Computed values

compound & symmetry & system & method & V/N [Å³ per atom] \\
\hline
ZnHgSeS & R3m, #160 & 4 + 4 superlattice & MACE-MPA-0 (machine-learned potential) & 25.3 \\